Calculated properties

[PBEsol+U] CuRuF6 (P-1): max. polar LO freq. = 695 cm^-1
[r2SCAN and r2SCAN+rVV10] W3MoTe2Se6 (P-6m2): max. polar LO freq. = 305 cm^-1
[r2SCAN and r2SCAN+rVV10] Li2Pt(OH)6 (P-3): max. polar LO freq. = 3632 cm^-1
[r2SCAN and r2SCAN+rVV10] Rb2Se3 (Cmc21): max. polar LO freq. = 252 cm^-1